Calculated properties

isolated slab with 8 metal-atom layers built from bulk P42/nmc ZrO2 in the (101) orientation, Miller indices referred to a 3.6 × 3.6 × 5.2 Å cell, 4 H2O adsorbed per 45 Å² surface cell on each side | PBEsol on r2SCAN+rVV10 geometries (remark: not checked against measurements) | ΔE vs. bulk m-phase (P21/c) and free H2O at 0 K 19.3 meV per cation | bulk energy of the parent phase with respect to monoclinic P21/c bulk 78.7 meV per cation
isolated slab with 5 metal-atom layers built from bulk P42/nmc Hf0.5Zr0.5O2 in the (101) orientation, indexed with a = 3.6 Å, b = 3.6 Å, c = 5.2 Å, alternating Hf/Zr layers, coverage of 5 H2O per 45 Å² surface cell on each side | r2SCAN+rVV10 (remark: not checked against measurements) | ΔE vs. bulk m-phase (P21/c) and free H2O at 0 K -63.1 meV per cation | bulk energy of the parent phase with respect to monoclinic P21/c bulk 94.9 meV per cation